At the DFT-PBEsol level, polar orthorhombic (Pca21) HfO$_2$ with Y on 6.25% of the cation sites and Ta on 6.25% of the cation sites (zero stress, single Hf$_{28}$Y$_2$Ta$_2$O$_{64}$ SQS, single domain, axis 1 ∥ long axis, axis 3 ∥ P (fluorite reference)) (remark: not checked against measurements) shows an elastic stiffness coefficient c11 (Voigt notation) of 379 GPa, an elastic stiffness coefficient c22 (Voigt notation) of 391 GPa, an elastic stiffness coefficient c33 (Voigt notation) of 379 GPa, an elastic stiffness coefficient c23 (Voigt notation) of 130 GPa, an elastic stiffness coefficient c13 (Voigt notation) of 117 GPa and an elastic stiffness coefficient c12 (Voigt notation) of 149 GPa.